Calculated properties

Crystal; Space group; Theory; Remark; ΔEf [eV/atom]
TaW6N7; R-3, #148; r²SCAN; doubtful: it includes the strain energy of another functional's geometry; -0.07
TiTaO4; Cmmm; optB88-vdW; doubtful: it includes the strain energy of another functional's geometry; -3.20